First-principles data

At the r²SCAN on HSE06 geometries level, K on Ga's site in wurtzite GaN in P63mc (charge -1, spin 1/2, about Cs symmetry, nucleus: Ga with 4 N at 1.94 to 1.98 Å, 4.95 Å from the atom with the most spin) shows a quadrupole coupling eQVzz/h of ⁶⁹Ga of 4.47 MHz and a net spin on the atom (in its Voronoi cell) of 0.000 electrons.
At the PBEsol on HSE06 geometries level, the Li-Si pair (LiGa–SiGa) in monoclinic Ga2O3 (charge +1, spin 1, on the Ga site with 4 O at a mean 1.84 Å and the Ga site with 4 O at a mean 1.84 Å, about C1 symmetry, nucleus: Ga with 6 O at 1.93 to 2.07 Å, 2.03 Å from the atom with the most spin) shows a quadrupole coupling eQVzz/h of ⁶⁹Ga of 11.3 MHz and a net spin on the atom (in its Voronoi cell) of -0.007 electrons.
According to r²SCAN on HSE06 geometries, the Ga-N pair (GaMg–NO) in rocksalt MgO (charge -1, spin 1/2, about C4v symmetry, nucleus: Ga with 1 N at 1.90 Å and 4 O at 2.22 Å, part of the defect and with the most spin) (remark: this charge is never the stable one) has a quadrupole coupling eQVzz/h of ⁶⁹Ga of -64.6 MHz and a net spin on the atom (in its Voronoi cell) of 0.400 electrons.
At the DD-PBE0 on HSE06 geometries level, the Ga-Hf pair (GaAl–HfAl) in theta-Al2O3 (charge 0, spin 1/2, on the Al site with 4 O at a mean 1.77 Å and the Al site with 6 O at a mean 1.93 Å, about C1 symmetry, nucleus: Ga with 4 O at 1.86 to 1.87 Å, part of the defect, 2.93 Å from the atom with the most spin) (remark: this charge is never the stable one) shows a quadrupole coupling eQVzz/h of ⁶⁹Ga of 15.7 MHz and a net spin on the atom (in its Voronoi cell) of 0.165 electrons.
According to DD-PBE0 on HSE06 geometries, the Li-Li pair (LiZn–LiZn) in InGaZnO4 in P2/m, No. 10 (Ga and Zn ordered in rows, charge -1, spin 1/2, about Cs symmetry, nucleus: Ga with 5 O at 1.88 to 2.12 Å, 1.89 Å from the atom with the most spin) has a quadrupole coupling eQVzz/h of ⁶⁹Ga of -6.61 MHz and a net spin on the atom (in its Voronoi cell) of -0.011 electrons.
According to DD-PBE0 on HSE06 geometries, the Ca-Ga pair (CaAl–GaAl) in 2H-AlN (charge 0, spin 1/2, about C1 symmetry, nucleus: Ga with 4 N at 1.91 to 1.95 Å, part of the defect, 1.95 Å from the atom with the most spin) has a quadrupole coupling eQVzz/h of ⁶⁹Ga of 20.5 MHz and a net spin on the atom (in its Voronoi cell) of -0.008 electrons.